Sn$_4$In$_4$Cd (Cm) by SevenNet-0 (machine-learned potential) (remark: doubtful: the cell and its end members may not have kept one structure) => excess enthalpy over a mechanical mixture of I4/mmm CdIn$_8$ and I4/mmm CdSn$_8$ -13.27 meV per atom